According to LDA, trigonal Sn3VSe8 [P-3m1] has an electronic DOS in a window of about ±0.4 eV centered on the Fermi energy of 0.579 states/eV per atom, a spin polarization around the Fermi energy of 30.01 % and a largest single-site spin moment (m_max) of 0.921 μB. At the PBEsol level, hexagonal Zn9Te2SeC9 [P-62m] shows an electronic DOS in a window of about ±0.4 eV centered on the Fermi energy of 0.330 states/eV per atom. At the HSE06 level, Cr3NbHf2N6 [P3m1] (at 7.5 GPa) shows an electronic DOS in a window of about ±0.4 eV centered on the Fermi energy of 0.165 states/eV per atom, a spin polarization around the Fermi energy of -35.96 % and a largest single-site spin moment (m_max) of 2.652 μB. At the LDA level, monoclinic Al4Ru6SiGe [C2/m] ([100] axis strained uniaxially by -0.5%) shows an electronic DOS in a window of about ±0.4 eV centered on the Fermi energy of 0.568 states/eV per atom. According to LDA, monoclinic C4H6As10 [P21/c] (at a pressure of 2 GPa) has an electronic DOS in a window of about ±0.4 eV centered on the Fermi energy of 0.108 states/eV per atom. At the PBEsol level, monoclinic Sc4GeSe3 [P2/c] shows an electronic DOS in a window of about ±0.4 eV centered on the Fermi energy of 0.416 states/eV per atom and an energy relative to the ordered I4/mmm structure of 4.623 meV atom⁻¹. According to PBEsol, tetragonal RuNi2Pt12 [I4/m] has an electronic DOS in a window of about ±0.4 eV centered on the Fermi energy of 1.501 states/eV per atom, a spin polarization around the Fermi energy of -9.05 % and a largest single-site spin moment (m_max) of 0.559 μB. At the HSE06 level, rhombohedral AgCo7Ta4 [R-3m] ([1-100] axis strained uniaxially by -2%) shows an electronic DOS in a window of about ±0.4 eV centered on the Fermi energy of 0.526 states/eV per atom, a spin polarization around the Fermi energy of 12.41 % and a largest single-site spin moment (m_max) of 2.101 μB. At the PBEsol level, PdCl2 [Pa-3] shows an electronic DOS in a window of about ±0.4 eV centered on the Fermi energy of 0.621 states/eV per atom. At the HSE06 level, Ba3Sr2CaPd3Ag3 [C2] (+2% biaxial strain in the (100) plane) shows an electronic DOS in a window of about ±0.4 eV centered on the Fermi energy of 0.436 states/eV per atom, a strain energy per atom of 4.280 meV atom⁻¹ and a half-trace of the in-plane stress tensor (compression negative) of 1.033 GPa. According to LDA, ScCrO4 [I41/amd] (started as Fddd) has an electronic DOS in a window of about ±0.4 eV centered on the Fermi energy of 0.418 states/eV per atom, a spin polarization around the Fermi energy of 83.13 %, a largest single-site spin moment (m_max) of 0.820 μB and a relative energy vs. the I41/amd polymorph of 0.000 meV atom⁻¹. According to rev-vdW-DF2, trigonal Si9C7 [P3m1] has an electronic DOS in a window of about ±0.4 eV centered on the Fermi energy of 0.204 states/eV per atom. According to MS0, rhombohedral VRe3S4Te4 [R3m] has an electronic DOS in a window of about ±0.4 eV centered on the Fermi energy of 0.378 states/eV per atom. According to PBEsol, Mg3Pb3Cu4In4 [C2/m] (C2/m order with 75% unlike pairs) has an electronic DOS in a window of about ±0.4 eV centered on the Fermi energy of 0.361 states/eV per atom. According to r2SCAN, Zr3Bi2Sb [Cmcm] (-3% uniaxial strain along [010]) has an electronic DOS in a window of about ±0.4 eV centered on the Fermi energy of 0.587 states/eV per atom and an axial stress under uniaxial loading (tensile positive) of -5.654 GPa. At the rev-vdW-DF2 level, trigonal Pt3ZrSe5Te3 [P3m1] ([11-20], [1-100] shear strain component = +1.5%) shows an electronic DOS in a window of about ±0.4 eV centered on the Fermi energy of 0.347 states/eV per atom, a strain energy per atom of 0.742 meV atom⁻¹ and a shearing stress (τ) of 0.701 GPa. According to mTASK, monoclinic B6N5Sb [Cm] has an electronic DOS in a window of about ±0.4 eV centered on the Fermi energy of 0.088 states/eV per atom. According to r2SCAN, tetragonal Nb4O5 [P42/nmc] (+2.4% (100) biaxial strain, out-of-plane dimension fixed) has an electronic DOS in a window of about ±0.4 eV centered on the Fermi energy of 0.343 states/eV per atom, a strain energy per atom of 21.99 meV atom⁻¹ and a half-trace of the in-plane stress tensor (compression negative) of 12.15 GPa. According to HSE06, tetragonal Al2CuNiIr2 [P4mm] has an electronic DOS in a window of about ±0.4 eV centered on the Fermi energy of 0.271 states/eV per atom. According to PBEsol, orthorhombic MnCdOS [Pmmn] (parallel spin alignment) has an electronic DOS in a window of about ±0.4 eV centered on the Fermi energy of 0.336 states/eV per atom, a spin polarization around the Fermi energy of 17.58 % and a largest single-site spin moment (m_max) of 3.873 μB. According to LDA, tetragonal Ga8CoLa2 [P4/mmm] ([100] axis strained uniaxially by +1%) has an electronic DOS in a window of about ±0.4 eV centered on the Fermi energy of 0.436 states/eV per atom. At the r2SCAN level, monoclinic Au3LuAs2 [C2/m] (at a pressure of 10 GPa) shows an electronic DOS in a window of about ±0.4 eV centered on the Fermi energy of 0.176 states/eV per atom. At the HSEsol level, triclinic Al12NiCo [P-1] ([001] axis strained uniaxially by +2.4%) shows an electronic DOS in a window of about ±0.4 eV centered on the Fermi energy of 0.296 states/eV per atom. According to r2SCAN, tetragonal CuAuMn2N [P4/mmm] has an electronic DOS in a window of about ±0.4 eV centered on the Fermi energy of 0.319 states/eV per atom and a largest single-site spin moment (m_max) of 3.805 μB. At the LDA level, monoclinic GaInNAs [Pm] shows an electronic DOS in a window of about ±0.4 eV centered on the Fermi energy of 0.140 states/eV per atom. At the PBEsol+SOC level, tetragonal Fe2CaB2 [I4/mmm] shows an electronic DOS in a window of about ±0.4 eV centered on the Fermi energy of 0.717 states/eV per atom, a largest single-site spin moment (m_max) of 0.792 μB and a maximum on-site orbital magnetic moment (absolute value) of 0.019 μB. At the AM05 level, tetragonal Bi3Ba6O2 [I4/mmm] shows an electronic DOS in a window of about ±0.4 eV centered on the Fermi energy of 0.686 states/eV per atom. According to r2SCAN, monoclinic InCrTe4 [P2/m] ([010] axis strained uniaxially by -1.5%) has an electronic DOS in a window of about ±0.4 eV centered on the Fermi energy of 0.420 states/eV per atom and a largest single-site spin moment (m_max) of 2.743 μB. According to r2SCAN, monoclinic Pd5Fe2 [C2/c] has an electronic DOS in a window of about ±0.4 eV centered on the Fermi energy of 0.686 states/eV per atom, a spin polarization around the Fermi energy of -62.60 % and a largest single-site spin moment (m_max) of 3.397 μB. At the PBEsol level, hexagonal Zr5BSn3 [P63/mcm] ([1-100] axis strained uniaxially by -1%) shows an electronic DOS in a window of about ±0.4 eV centered on the Fermi energy of 0.584 states/eV per atom, a strain energy per atom of 1.412 meV atom⁻¹ and an axial stress under uniaxial loading (tensile positive) of -2.189 GPa. According to vdW-DF, monoclinic NbVSr2O6 [C2/m] (treated as non-magnetic) has an electronic DOS in a window of about ±0.4 eV centered on the Fermi energy of 0.426 states/eV per atom. According to optB88-vdW, orthorhombic NiAg2GeSe4 [Pmn21] has an electronic DOS in a window of about ±0.4 eV centered on the Fermi energy of 0.637 states/eV per atom.